Simulation summary

SnSiO4 (Ima2) by PBE (remark: doubtful) → hole mass (harmonic mean over directions) 1.784 m_e
MgZn2O3 (P3m1), -1.2% (0001) biaxial strain by PBEsol → hole mass (harmonic mean over directions) 0.729 m_e, energy relative to the unstrained cell 2.415 meV/atom, mean in-plane stress, positive in tension -2.599 GPa
Ga2AlBN4 (P3m1) by optB88-vdW → hole mass (harmonic mean over directions) 0.856 m_e
YInTaNbO8 (P2) by r2SCAN → hole mass (harmonic mean over directions) 1.930 m_e
monoclinic HfO2, -1.5% (001) biaxial strain by PBEsol (remark: doubtful) → hole mass (harmonic mean over directions) 3.041 m_e
Cs2Pb2Cl3Br3 (P-4m2) by PBEsol → hole mass (harmonic mean over directions) 0.188 m_e
alpha-LiBO2 by revPBE+D3 → hole mass (harmonic mean over directions) 2.323 m_e
SnGe3S2Se2 (Pm), +2.4% axial strain along [010] at fixed cross-section by rev-vdW-DF2 → hole mass (harmonic mean over directions) 0.665 m_e, energy relative to the unstrained cell 3.154 meV/atom, uniaxial stress, positive in tension 1.883 GPa